Simulation summary

Crystal & Symmetry & Case & Functional & Remark & Result \\
\hline
α-Al2O3 & R-3c & La on Al's site next to Y on Al's site, charge -1, spin 1/2, about C1 symmetry, nucleus: Al with 6 O at 1.83 to 2.01 Å, 2.98 Å from the atom with the most spin & DFT-HSE06 & the isotropic part lacks core polarization & smallest-magnitude principal value of the ²⁷Al hyperfine tensor 17.6 MHz; intermediate-magnitude principal component of A(²⁷Al) 18.0 MHz; largest-magnitude principal component of A(²⁷Al) 19.0 MHz \\
zinc-blende GaP & F-43m & Cd on Ga's site next to Cd on Ga's site, charge -1, spin 1/2, about C2v symmetry, nucleus: Ga with 4 P at 2.30 to 2.37 Å, 2.3 Å from the atom with the most spin, mean of 2 alike & DFT-HSE06 & the isotropic part lacks core polarization & ⁶⁹Ga isotropic hyperfine coupling -44.1 MHz; ⁶⁹Ga anisotropic hyperfine parameter b (A∥ = a + 2b) -1.17 MHz \\
amorphous phase of Ru$_{54}$Al$_{36}$N$_{10}$ & - & generated by melt quenching & DFT-PBEsol & a learned potential made the glass & mass per unit volume 8.20 g cm⁻³ \\
amorphous indium-zinc oxide (1:1 In:Zn) & - & O atom (neighbours Zn at 1.97 Å (which has 4 O), In at 2.09 Å (4 O), In at 2.16 Å (6 O), Zn at 2.23 Å (4 O); 2.84 Å from the defect) at an O vacancy (charge 0; the missing O was bonded to 3 In; nearest metals In at 2.0 Å, In at 2.3 Å, In at 2.6 Å, Zn at 3.2 Å and Zn at 3.3 Å) & LAK with a full core hole on r²SCAN geometries & such values missed their lab check; a learned potential made the glass; it may ionize in a larger cell & defect-induced shift of the same atom's O K-edge onset -0.35 eV; O K-edge XAS spectral centroid relative to that of the same atom in the absence of the defect 0.01 eV \\
HCHO* dissociating to HCO* + H* on Al/Cu-terminated θ-CuAl$_2$(101) & - & - & RPBE//rev-vdW-DF2 & - & E$_a$ from the adsorbed reactant 1.03 eV; E$_{TS}$ − E(gas-phase reactant) 0.11 eV \\
amorphous indium-gallium oxide (1:2 In:Ga) & - & Ga atom (bonded to 4 O at 1.86 to 1.91 Å), melt-quench model no. 7, without defects & HSE06 on r²SCAN geometries & such values missed their lab check; a learned potential made the glass; the sign means little, as η is near 1 & C_Q(⁷¹Ga) 16.3 MHz \\
tantalum mononitride (TaN) & P$\bar{6}$2m, hexagonal & vacancy-assisted Cr migration, substitutional on the Ta site, paired with V_Ta & RPBE on r²SCAN geometries & not checked against measurements; activation energies built on it missed their lab check & migration barrier within the (001) plane 3.88 eV; upper bound on the barrier to 3D long-range migration, E$_m$ 4.55 eV; E$_{saddle}$,max (solute hops) − E$_{min}$ (solute–vacancy pair) 1.74 eV \\
InGaZnO$_4$ in the amorphous phase & - & In atom (bonded to 6 O; 3.71 Å from the defect) at an O vacancy with one H 2.3 Å away (charge +1; as H on metal; the missing O was bonded to 1 In, 1 Ga and 2 Zn; the metals nearest to the vacant site are Ga at 2.0 Å, Zn at 2.2 Å, Zn at 2.4 Å, In at 3.0 Å and Ga at 3.1 Å) & DFT-r2SCAN & not checked against measurements; a learned potential made the glass; without the cell's charged background, about 0.2 eV higher per unit of positive charge; with the core hole its sign may differ & initial-state chemical shift of the In 1s binding energy from its mean in the defect-free film -0.33 eV; initial-state indium 1s core-electron binding energy minus that of the same atom without the defect -0.03 eV \\